Computed values

bare (110)-oriented molybdenum surface, surface Mo atom (bonded to 10 Mo, and to 2 C of the adsorbate; level with the adsorbate-free surface's top heavy atom; one of 2 alike) beside intact adsorbed Mo(C6H6)2, surface coverage 0.89 nm⁻² by r2SCAN ΔSCF on r2SCAN+rVV10 geometries (remark: its lab check passed, but had no case like this; partly dissociated, with a bond stretched by over 18%) -> core-level Mo 3d5/2 binding energy (from the Fermi level, calibrated to one measured line) 227.66 eV, core-level Mo 3d5/2 binding-energy shift (relative to the substrate's own line) -0.24 eV, initial-state part of the Mo 3d5/2 shift (relative to the substrate's own line) -0.22 eV, final-state (screening) part of the Mo 3d5/2 shift (relative to the substrate's own line) -0.02 eV